Compound  Symmetry  Case  Method  Remark  Substitution energy [eV]
KMo3Se3  P63/m  P substituting for Se, 1 in 12  DFT (PBEsol)  doubtful  0.54